| formula | space group | system | method | result |
|---|---|---|---|---|
| orthorhombic Gd2Ba3P4S16 | Pbcn, orthorhombic | on the r2SCAN structure | B3LYP | theoretical least direct gap 3.84 eV |
| cubic RbBH4 | F-43m | - | r²SCAN0 | theoretical band gap 8.29 eV |